Calculated properties

[PBEsol] FeCoPd2Mn2Ni2 [P2/m] (remark: doubtful: the cells may be in different spin or electronic states, so their differences needn't come from the stated change): ΔE_mix vs. R-3m CoPdMnNi and R-3m FePdMnNi = -49.41 meV atom⁻¹